First-principles data

formula & space group & case & method & nearest-neighbour Sc–P distance, charge state 0 [Å] & magnitude of the Sc displacement from its lattice site for defect charge 0 [Å] \\
\hline
GaAl$_{3}$P$_{4}$ (gallium aluminum phosphide) & P$\bar{4}$3m & Sc substituting for Al (Sc$_{\mathrm{Al}}$), ordered phase of the alloy & DD-RSH-CAM & 2.52 & 0.01 \\